First-principles data

InPO3 (P-421c); r2SCAN+rVV10 shifted to the HSE06 gap; ordinary refractive index at 589 nm: 2.09; c-axis refractive index at 589 nm: 2.04